Simulation summary

At the hybrid DFT (HSE06) level, CoNi3O4 [#166] shows a maximum local moment m_max of 2.59 μ_B, a μ_0M_s of 0.00 T and an E(lowest non-FM order) − E(FM) of -94 meV per magnetic atom. According to r2SCAN+U, WMnCo2O6 [#146] has a maximum local moment m_max of 4.15 μ_B, a μ_0M_s of 0.00 T and an E(lowest non-FM order) − E(FM) of -16 meV per magnetic atom. At the r2SCAN+U level, Hf2CoO5 [#36] shows a maximum local moment m_max of 2.48 μ_B, a μ_0M_s of 0.00 T and an E(lowest non-FM order) − E(FM) of -6 meV per magnetic atom. At the DFT (r2SCAN) level, Fe2KP4 [#139] shows a maximum local moment m_max of 0.88 μ_B, a μ_0M_s of 0.00 T, a magnitude of the spin polarisation P at the Fermi energy of 0.00 % and an E(lowest non-FM order) − E(FM) of -8 meV per magnetic atom.